r²SCAN run on CaTaNO2 (#140), V(N)⁰ center, 40-atom supercell finished: average outward displacement of the defect's nearest neighbors = 0.113 Å, maximum change in position of a host atom = 0.113 Å
r²SCAN run on CuMnFe4O8 (copper manganese iron oxide) (#216), Mn(Fe)⁰ center, 28-atom supercell finished: average outward displacement of the defect's nearest neighbors = -0.096 Å, maximum change in position of a host atom = 0.107 Å
GGA-PBEsol run on Gd3BiO7 (Cmcm), neutral Gd vacancy (8-fold site), 44-atom cell finished: average outward displacement of the defect's nearest neighbors = 0.293 Å, maximum change in position of a host atom = 0.401 Å
GGA-PBEsol run on CsK2YbP2O8 (#164), V(K)⁰ center, 28-atom supercell finished: average outward displacement of the defect's nearest neighbors = 0.020 Å, maximum change in position of a host atom = 0.100 Å
HSE run on HC2N3 (Cmc21), neutral H vacancy, 48-atom cell finished: average outward displacement of the defect's nearest neighbors = 0.078 Å, maximum change in position of a host atom = 0.145 Å
r²SCAN run on Zr6SnBi2 (P31m), neutral Zr vacancy (4-fold site), 27-atom cell finished: average outward displacement of the defect's nearest neighbors = -0.429 Å, maximum change in position of a host atom = 0.731 Å
r²SCAN run on Sn4Sb3Te (#65), V(Sn)⁰ center (next to 5 Sb and 1 Te), 32-atom supercell finished: average outward displacement of the defect's nearest neighbors = 0.019 Å, maximum change in position of a host atom = 0.256 Å
r²SCAN run on orthorhombic La2CoO4, V(O)⁰ center (6-fold site), 28-atom supercell (remark: doubtful: a label or description may not fit the structure that was computed) finished: average outward displacement of the defect's nearest neighbors = -0.173 Å
r²SCAN run on La2YGaN (lanthanum yttrium gallium nitride) (#123), V(N)⁰ center, 30-atom supercell finished: average outward displacement of the defect's nearest neighbors = 0.048 Å, maximum change in position of a host atom = 0.104 Å
r²SCAN run on Ti2NbMn3 (P4/mmm), neutral Mn vacancy (next to 8 Ti), 24-atom cell (remark: doubtful) finished: average outward displacement of the defect's nearest neighbors = -0.093 Å, maximum change in position of a host atom = 0.097 Å
r²SCAN run on ZrSn2O6 (zirconium tin oxide) (#162), V(Sn)⁰ center, 27-atom supercell finished: average outward displacement of the defect's nearest neighbors = -0.013 Å, maximum change in position of a host atom = 0.222 Å
GGA-PBEsol run on UPdIn (P31m), neutral In-on-Pd antisite (next to 6 In and 3 U), 27-atom cell finished: average outward displacement of the defect's nearest neighbors = 0.098 Å, maximum change in position of a host atom = 0.135 Å
r²SCAN run on Ta-Nb-Mo-Co compound TaNb2MoCo12 (#107), Mo(Co)⁰ center (site 3 of 4), 32-atom supercell finished: average outward displacement of the defect's nearest neighbors = 0.054 Å, maximum change in position of a host atom = 0.106 Å
r²SCAN run on ordered Ga0.5Al0.5As0.25Sb0.75 (#25), As(Ga)⁰ center (next to 2 As and 2 Sb), 32-atom supercell finished: average outward displacement of the defect's nearest neighbors = 0.113 Å, maximum change in position of a host atom = 0.253 Å
r²SCAN run on Mn2FeB2 (manganese iron boride) (#127), V(Mn)⁰ center, 40-atom supercell finished: average outward displacement of the defect's nearest neighbors = 0.005 Å, maximum change in position of a host atom = 0.073 Å
r²SCAN run on Y-Au-Zn compound Y3AuZn2 (#123), V(Au)⁰ center, 24-atom supercell finished: average outward displacement of the defect's nearest neighbors = -0.023 Å, maximum change in position of a host atom = 0.029 Å
r²SCAN run on Ta-W compound Ta3W (#166), Ta(W)⁰ center, 32-atom supercell finished: average outward displacement of the defect's nearest neighbors = 0.039 Å, maximum change in position of a host atom = 0.043 Å
r²SCAN run on LiAg3I4 (lithium silver iodide) (#121), Li(Ag)⁰ center (site 1 of 2), 32-atom supercell finished: average outward displacement of the defect's nearest neighbors = -0.067 Å, maximum change in position of a host atom = 0.068 Å
r²SCAN run on Mg3Ga2O6 (R3m), neutral Ga vacancy (5-fold site), 33-atom cell finished: average outward displacement of the defect's nearest neighbors = 0.154 Å, maximum change in position of a host atom = 0.410 Å
r²SCAN run on Ca-Pt-In-Al compound Ca2Pt3InAl4 (#115), V(Pt)⁰ center (5-fold site), 30-atom supercell finished: average outward displacement of the defect's nearest neighbors = 0.001 Å, maximum change in position of a host atom = 0.066 Å
GGA-PBEsol run on Cr3Se8 (chromium selenide) (#148), V(Cr)⁰ center, 33-atom supercell finished: average outward displacement of the defect's nearest neighbors = 0.053 Å, maximum change in position of a host atom = 0.167 Å
r2SCAN+D3(BJ) run on ordered HfS0.5Se1.25Te0.25 (#6), V(Te)⁰ center, 48-atom supercell finished: average outward displacement of the defect's nearest neighbors = 0.312 Å, maximum change in position of a host atom = 0.321 Å
r²SCAN run on Ti-W compound TiW2 (#139), V(Ti)⁰ center, 27-atom supercell finished: average outward displacement of the defect's nearest neighbors = -0.084 Å, maximum change in position of a host atom = 0.084 Å
r²SCAN run on ScPd2In2 (P-3m1), neutral Pd-on-Sc antisite, 30-atom cell finished: average outward displacement of the defect's nearest neighbors = 0.041 Å, maximum change in position of a host atom = 0.105 Å
r²SCAN run on ordered In0.6Ga0.4P0.4Sb0.6 (#5), V(P)⁰ center, 30-atom supercell finished: average outward displacement of the defect's nearest neighbors = -0.312 Å, maximum change in position of a host atom = 0.570 Å
r²SCAN run on inverse spinel Co2TiO4 (#74), Ti(Co)⁰ center (4-fold site), 28-atom supercell (remark: not the ground state) finished: average outward displacement of the defect's nearest neighbors = -0.114 Å, maximum change in position of a host atom = 0.127 Å
r2SCAN+rVV10 run on Pb6S4SeTe (#8), V(Pb)⁰ center (next to 3 S and 2 Te), 36-atom supercell finished: average outward displacement of the defect's nearest neighbors = -0.216 Å, maximum change in position of a host atom = 0.783 Å
r²SCAN run on Cu-In-Sn compound Cu8In3Sn (#156), In(Cu)⁰ center (site 1 of 4), 36-atom supercell finished: average outward displacement of the defect's nearest neighbors = 0.099 Å, maximum change in position of a host atom = 0.124 Å
r²SCAN run on Cd4Hg3Te7 (cadmium mercury telluride) (#1), V(Hg)⁰ center (site 3 of 3), 28-atom supercell finished: average outward displacement of the defect's nearest neighbors = -0.252 Å, maximum change in position of a host atom = 0.314 Å
r²SCAN run on Y-Ag-Al compound YAg4Al8 (#12), V(Ag)⁰ center, 26-atom supercell (remark: doubtful: the result may have an error that comes from the set-up or the analysis) finished: average outward displacement of the defect's nearest neighbors = -0.101 Å
r²SCAN run on ordered In0.5Al0.5As0.25Sb0.75 (#156), V(Al)⁰ center (next to 1 As and 3 Sb), 32-atom supercell finished: average outward displacement of the defect's nearest neighbors = -0.105 Å, maximum change in position of a host atom = 0.343 Å
r²SCAN run on B6N3P2As (#156), V(N)⁰ center (site 3 of 3), 48-atom supercell (remark: doubtful: the result may have an error that comes from the set-up or the analysis) finished: average outward displacement of the defect's nearest neighbors = 0.073 Å